With r²SCAN+rVV10, we obtain for Rb$_5$N$_2$I$_4$ (P2/m) an electrons per atom (filled shells, Rb 4p) of 6.0, a band centre from the valence band top (filled shells, Rb 4p) of -13.22 eV, an electrons per atom (filled shells, N 2p) of 3.4, a band centre from the valence band top (filled shells, N 2p) of -6.78 eV, an electrons per atom (filled shells, I 5p) of 5.7 and a band centre from the valence band top (filled shells, I 5p) of -4.23 eV.

With DFT (r2SCAN), we obtain for TaNb2Rh5 (Pbam) an electrons per atom (filled shells, Ta 5d) of 3.7, a band centre from the Fermi level (filled shells, Ta 5d) of -3.09 eV, an electrons per atom (filled shells, Nb 4d) of 4.0, a band centre from the Fermi level (filled shells, Nb 4d) of -3.28 eV, an electrons per atom (filled shells, Rh 4d) of 8.2 and a band centre from the Fermi level (filled shells, Rh 4d) of -3.28 eV.

With r²SCAN+rVV10, we obtain for KTb(C2O4)(SO4)·H2O (P21/c) an electrons per atom (filled shells, K 3p) of 6.0, a band centre from the valence band top (filled shells, K 3p) of -11.15 eV, an electrons per atom (filled shells, Tb 5d) of 1.2, a band centre from the valence band top (filled shells, Tb 5d) of -4.19 eV, an electrons per atom (filled shells, H 1s) of 0.4 and a band centre from the valence band top (filled shells, H 1s) of -7.15 eV.

With DFT (r2SCAN), we obtain for NaCa$_2$LaS$_4$ (P2/m) an electrons per atom (filled shells, La 5d) of 1.8, an electrons per atom (filled shells, La 4f) of 0.2, a band centre from the valence band top (filled shells, La 4f) of -1.09 eV, an electrons per atom (filled shells, S 3p) of 5.2 and a band centre from the valence band top (filled shells, S 3p) of -1.40 eV.

Calculations on YIrGa (Pnma) with DFT (r2SCAN) yield an electrons per atom (filled shells, Y 4d) of 2.0, a band centre from the Fermi level (filled shells, Y 4d) of -2.55 eV, an electrons per atom (filled shells, Ir 5d) of 8.1, a band centre from the Fermi level (filled shells, Ir 5d) of -2.54 eV, an electrons per atom (filled shells, Ga 4s) of 1.2 and a band centre from the Fermi level (filled shells, Ga 4s) of -6.99 eV.

Calculations on K3Pd3As2 (R-3m) with r²SCAN+rVV10 yield an electrons per atom (filled shells, K 3p) of 6.0, a band centre from the Fermi level (filled shells, K 3p) of -14.31 eV, an electrons per atom (filled shells, Pd 4d) of 9.3, a band centre from the Fermi level (filled shells, Pd 4d) of -2.46 eV, an electrons per atom (filled shells, As 4s) of 1.7 and a band centre from the Fermi level (filled shells, As 4s) of -10.47 eV.

Calculations on SrB$_2$O$_2$(OH)$_4$ (C2/c) with DFT (r2SCAN) yield an electrons per atom (filled shells, H 1s) of 0.4, a band centre from the valence band top (filled shells, H 1s) of -5.84 eV, an electrons per atom (filled shells, B 2p) of 1.1, a band centre from the valence band top (filled shells, B 2p) of -5.09 eV, an electrons per atom (filled shells, O 2p) of 5.0 and a band centre from the valence band top (filled shells, O 2p) of -2.69 eV.

With r²SCAN+U, we obtain for In$_3$MoO$_7$ (P2$_1$) an electrons per atom (filled shells, O 2p) of 4.9 and a band centre from the valence band top (filled shells, O 2p) of -3.23 eV.

With r²SCAN+rVV10, we obtain for KOsCl6 (R-3) an electrons per atom (filled shells, K 3p) of 6.0, a band centre from the valence band top (filled shells, K 3p) of -12.05 eV, an electrons per atom (filled shells, Os 5d) of 5.8, a band centre from the valence band top (filled shells, Os 5d) of -3.69 eV, an electrons per atom (filled shells, Cl 3p) of 5.3 and a band centre from the valence band top (filled shells, Cl 3p) of -2.13 eV.

Calculations on Na4MgSi2Te6 (C2) with r²SCAN+rVV10 yield an electrons per atom (filled shells, Si 3p) of 2.5, an electrons per atom (filled shells, Te 5s) of 1.8, a band centre from the valence band top (filled shells, Te 5s) of -10.21 eV, an electrons per atom (filled shells, Te 5p) of 4.8 and a band centre from the valence band top (filled shells, Te 5p) of -1.57 eV.

With DFT (r2SCAN), we obtain for SrP7 (P21/c) an electrons per atom (filled shells, P 3p) of 3.5 and a band centre from the valence band top (filled shells, P 3p) of -3.86 eV.

Calculations on Ag$_3$Au$_2$In (C2/c) with DFT (r2SCAN) yield an electrons per atom (filled shells, Ag 4d) of 9.8, a band centre from the Fermi level (filled shells, Ag 4d) of -4.92 eV, an electrons per atom (filled shells, Au 5d) of 9.7, a band centre from the Fermi level (filled shells, Au 5d) of -4.42 eV, an electrons per atom (filled shells, In 5s) of 1.4 and a band centre from the Fermi level (filled shells, In 5s) of -5.81 eV.

Calculations on Cs$_2$KAu$_3$As$_2$ (R$\bar{3}$m) with r²SCAN+rVV10 yield an electrons per atom (filled shells, As 4s) of 1.7, a band centre from the valence band top (filled shells, As 4s) of -10.13 eV, an electrons per atom (filled shells, As 4p) of 4.2 and a band centre from the valence band top (filled shells, As 4p) of -1.91 eV.

Calculations on BaAu2Ga6 (P4/mmm) with DFT (r2SCAN) yield an electrons per atom (filled shells, Ba 5p) of 5.9, a band centre from the Fermi level (filled shells, Ba 5p) of -13.60 eV, an electrons per atom (filled shells, Au 5d) of 9.6, a band centre from the Fermi level (filled shells, Au 5d) of -5.01 eV, an electrons per atom (filled shells, Ga 4s) of 1.3 and a band centre from the Fermi level (filled shells, Ga 4s) of -5.62 eV.

With DFT (r2SCAN), we obtain for Ge6Mn6Y (#191) an electrons per atom (filled shells, Ge 4p) of 2.9 and a band centre from the Fermi level (filled shells, Ge 4p) of -3.52 eV.

Calculations on Sc$_8$P$_3$Te$_4$Se (R$\bar{3}$m) with DFT (r2SCAN) yield an electrons per atom (filled shells, Sc 3d) of 1.9, a band centre from the Fermi level (filled shells, Sc 3d) of -2.93 eV, an electrons per atom (filled shells, P 3p) of 4.1, a band centre from the Fermi level (filled shells, P 3p) of -3.62 eV, an electrons per atom (filled shells, Te 5s) of 1.7 and a band centre from the Fermi level (filled shells, Te 5s) of -12.29 eV.